First-principles data

## free pair of neutral yttrium and silver atoms, state: lowest found, energy reference: free atoms
scalar-relativistic LDA results
remark: not checked against measurements
interaction potential at an internuclear distance of 2.2 Å: -1.312 eV
interaction potential at an internuclear distance of 2.4 Å: -2.110 eV